DFT (PBEsol) run on TiNb2Mo5 (I4/mmm, no. 139) finished: E_form = -0.11 eV/atom